Computed values

compound	system	functional	remark	standard Gibbs energy change at 25 °C [kJ/mol]
aqueous conversion of [Fe(C2H5O7P2)(H2O)4]⁻ (octahedral, quintet, ligand bound by 2 phosphoryl O, protonated at alcohol O and phosphoryl O) to [Fe(C2H5O7P2)(H2O)5]⁻ (octahedral, quintet, ligand bound by 1 phosphoryl O, protonated at alcohol O and phosphoryl O)	balanced by liquid water; ligand, in any protonation state: 1-hydroxyethane-1,1-diphosphonate	ωB97M-V/SMD//B3LYP-D4 with no outer waters	not checked against measurements	13.9
aqueous conversion of [Ca(NH2OH)(OH)(H2O)6]⁺ (dodecahedral, singlet, ligand bound by 1 amine N, protonated at O on N) to [Ca(NH2O)(H2O)6]⁺ (capped trigonal prismatic, singlet, ligand bound by 1 O on N)	balanced by liquid water; ligand, in any protonation state: hydroxylamine	ωB97M-V/SMD//B3LYP-D4 with no outer waters	not checked against measurements	5.0
aqueous conversion of [Fe(NH2OH)2(H2O)4]²⁺ (octahedral, quintet, ligand bound by 1 O on N and 1 amine N, protonated at O on N and amine N) to [Fe(NH2OH)2(H2O)4]²⁺ (octahedral, quintet, ligand bound by 2 O on N, protonated at amine N ×2)	ligand, in any protonation state: hydroxylamine	r²SCAN-D4/SMD//B3LYP-D4 with no outer waters	not checked against measurements	8.6
the aqueous conversion of [VCl2(OH)2(H2O)2]⁻ (octahedral, triplet) to [VCl2(OH)2(H2O)]⁻ (trigonal bipyramidal, triplet)	balanced by liquid water	r²SCAN-D4/SMD//B3LYP-D4 with no outer waters	not checked against measurements	-8.8
aqueous conversion of [Mo(C6H4O2)(OH)2(H2O)2] (octahedral, triplet, ligand bound by 2 phenolic O) to [MoO(C6H4O2)(H2O)3] (octahedral, singlet, ligand bound by 2 phenolic O)	balanced by liquid water; ligand, in any protonation state: catecholate	ωB97M-V/SMD//B3LYP-D4 with 12 explicit outer waters and a learned potential's vibrations	not checked against measurements; unsure by about 10 kJ/mol	8.0
aqueous conversion of [Mg(C6H5O7)(OH)(H2O)2]²⁻ (octahedral, singlet, ligand bound by 1 alcohol OH and 2 carboxyl O, protonated at coordinated alcohol O) to [Mg(C6H5O7)(OH)(H2O)]²⁻ (trigonal bipyramidal, singlet, ligand bound by 1 alcohol OH and 2 carboxyl O, protonated at coordinated alcohol O)	balanced by liquid water; ligand, in any protonation state: citrate	ωB97M-V/SMD//B3LYP-D4 with no outer waters	not checked against measurements	7.6
aqueous conversion of [GeCl(OH)(H2O)2] (seesaw, singlet) to [GeCl(OH)(H2O)] (trigonal pyramidal, singlet)	any H2O consumed or released counted as liquid water	r²SCAN-D4/SMD//B3LYP-D4 with no outer waters	not checked against measurements	-14.2
the aqueous conversion of [Ca(C10H12N2O8)(H2O)2]²⁻ (dodecahedral, singlet, ligand bound by 2 amine N and 4 carboxyl O) to [Ca(C10H12N2O8)(H2O)]²⁻ (pentagonal bipyramidal, singlet, ligand bound by 2 amine N and 4 carboxyl O)	balanced by liquid water; ligand, in any protonation state: ethylenediaminetetraacetate	LC-ωPBE-D3(BJ)/SMD//B3LYP-D4 with no outer waters	not checked against measurements	-4.8